* La-Pd-Au-In compound La12PdAuIn4 [P-62m, #189], (0001) in-plane biaxial strain of -2.25%, no out-of-plane cell relaxation: DFT (PBEsol) density of states within about 0.4 eV of the Fermi energy 1.126 states/eV per atom, ΔE vs. the undeformed cell 10.87 meV atom⁻¹, mean in-plane normal stress in the tension-positive convention -2.776 GPa
* U-Cu-Bi compound U2Cu4Bi5 [I4/mmm, #139]: r2SCAN meta-GGA (remark: not the ground state) density of states within about 0.4 eV of the Fermi energy 0.708 states/eV per atom, spin polarization near the Fermi level 52.82 %, largest local spin magnetic moment μ_spin 2.576 μB
* Rh-Co-Ru-Ni compound RhCoRu2Ni2 [Cm, #8]: MS-PBEl density of states within about 0.4 eV of the Fermi energy 1.194 states/eV per atom, spin polarization near the Fermi level -3.47 %, largest local spin magnetic moment μ_spin 1.744 μB
* NbMnSe5 [P21/m]: r2SCAN+rVV10 (remark: not the ground state) density of states within about 0.4 eV of the Fermi energy 0.304 states/eV per atom, spin polarization near the Fermi level 59.77 %, largest local spin magnetic moment μ_spin 3.736 μB
* tantalum tungsten selenide TaW3Se8 [P-6m2, #187]: r2SCAN meta-GGA density of states within about 0.4 eV of the Fermi energy 0.207 states/eV per atom
* Pd8Ga6SnGe [R3], -0.5% biaxial strain in the (0001) plane: BEEF-vdW density of states within about 0.4 eV of the Fermi energy 0.238 states/eV per atom, ΔE vs. the undeformed cell 0.484 meV atom⁻¹, mean in-plane normal stress in the tension-positive convention -0.870 GPa
* scandium titanium vanadium oxide ScTi2VO6 [R3, #146], R3 ordered phase, 88% dissimilar pairs: r2SCAN meta-GGA density of states within about 0.4 eV of the Fermi energy 0.457 states/eV per atom, spin polarization near the Fermi level 67.20 %, largest local spin magnetic moment μ_spin 2.364 μB, relative energy taking the R3 atomic ordering with 100% unlike-species pairs as zero 4.884 meV atom⁻¹
* Ni-In compound NiIn5 [I4/mcm, #140], biaxially strained by -1.5% in the (001) plane: r2SCAN meta-GGA density of states within about 0.4 eV of the Fermi energy 0.339 states/eV per atom, ΔE vs. the undeformed cell 1.715 meV atom⁻¹, mean in-plane normal stress in the tension-positive convention -0.819 GPa